| crystal | space group | theory | resistivity–mean free path product along the worst axis [×10⁻¹⁶ Ω m²] |
|---|---|---|---|
| YRh5 | P6/mmm | r2SCAN | 8.67 |